According to PET-OMat-S (machine-learned potential), Y<sub>3</sub>Ru<sub>2</sub>Ni (#123) (remark: without LO-TO splitting) has a highest Γ-point phonon frequency of 206 cm^-1.

According to r2SCAN, Sb at the S position (Sb<sub>S</sub>) (site 3 of 4) in TiSn<sub>3</sub>S<sub>8</sub> (#164) (1 in 24) (remark: doubtful: the moment doesn't fit the electron count, so bands are partly filled on this k-mesh) has a total spin moment per cell of 0.750 Bohr magnetons and a max. atomic spin moment m<sub>s</sub> of 0.155 Bohr magnetons.